Crystal & System & Method & Remark & l = 0 component of the spin population in the atom's PAW augmentation sphere [electrons] & n$_p$↑ − n$_p$↓ within the atomic PAW sphere [electrons] & n$_d$↑ − n$_d$↓ in the atom's PAW sphere [electrons] \\
\hline
amorphous InGaZnO$_4$ & Ga atom (neighbours O at 1.84, 1.84 and 1.88 Å; nearest metal Zn at 2.93 Å; 1.91 Å from the defect) with the most spin in its sphere at an O vacancy (charge +1; the missing O was bonded to 1 In, 1 Ga and 2 Zn; nearest metals Ga at 1.9 Å, Zn at 2.3 Å, In at 2.4 Å, Zn at 2.4 Å and In at 3.6 Å) & LAK on r²SCAN geometries & a learned potential made the glass; it may ionize in a larger cell; this form is never the stable one in HSE06 & 0.128 & 0.110 & 0.002 \\